Formula  Space group  System  Theory  Remark  Result
intralayer Si interstitial in free-standing monolayer WSi2N4  -  -  r2SCAN+rVV10  such values missed their lab check  (2+/+) defect level above the top of the valence band -0.58 eV; (2+/+) defect level below the bottom of the conduction band 2.82 eV; (+2/+1) charge transition level relative to the vacuum level -5.79 eV
zinc-blende ZnS  F-43m  Pd on Zn's site  r2SCAN with HSE06 band edges  less sure for a partly filled d or f shell; the host's gap may be too narrow  (+/0) defect level above the top of the valence band 0.71 eV; (+/0) defect level below the bottom of the conduction band 2.67 eV; (0/−) defect level above the top of the valence band 1.81 eV; (0/−) defect level below the bottom of the conduction band 1.57 eV; (−/2−) defect level above the top of the valence band 2.98 eV; (−/2−) defect level below the bottom of the conduction band 0.40 eV
AlN  -  complex formed by an Al monovacancy and a C dopant on a N site, total magnetization (μB): 1 for q = +1, 0 for q = 0, metastable minimum for q = +1  HISS  it has rearranged away from the named sites; one charge is never the lowest (negative U); the same atoms are lower as another defect; this method missed its lab check  (+/0) defect level above the top of the valence band 2.53 eV; (+/0) defect level below the bottom of the conduction band 4.09 eV
Si  -  complex formed by N at a substitutional site and Au at a substitutional site, energetically preferred configuration in each charge state  HSE  the spin is unsure  (+/0) defect level above the top of the valence band 0.20 eV; pressure coefficient of the (+1/0) transition level relative to the valence band maximum 3 meV/GPa; pressure dependence of the (+1/0) level depth below EC, d(EC − ET)/dP -21 meV/GPa
Mg3CdTe4  P-43m  I on Te's site, an ordered alloy  DD-RSH-CAM  spin-orbit coupling matters here, and is left out; this method missed its lab check  (+/−) defect level above the top of the valence band 3.02 eV; (+/−) defect level below the bottom of the conduction band 0.34 eV
monoclinic Al7BN8  Cm  K dopant on an Al site, ordered compound, not a random alloy, Wyckoff site 4b, 4 × N at d_avg = 1.90 Å  DD-RSH-CAM  -  (4+/2+) defect level above the top of the valence band 1.76 eV; (4+/2+) defect level below the bottom of the conduction band 4.14 eV; (2+/−) defect level above the top of the valence band 2.00 eV; (2+/−) defect level below the bottom of the conduction band 3.89 eV
Ge  -  complex formed by N at a substitutional site and C at a substitutional site, net spin moment: 1 μB for charge -2, 0 μB for charge -3  HSE  it has rearranged away from the named sites; one charge is never the lowest (negative U); depends on the cell's size  (2−/3−) defect level above the top of the valence band 0.62 eV; (2−/3−) defect level below the bottom of the conduction band 0.17 eV
diamond (C)  -  Zr at a substitutional site, net spin moment: 1 μB for charge +1, 0 μB for charge 0  DD-r2SCAN  -  (+/0) defect level above the top of the valence band 0.62 eV; (+/0) defect level below the bottom of the conduction band 4.97 eV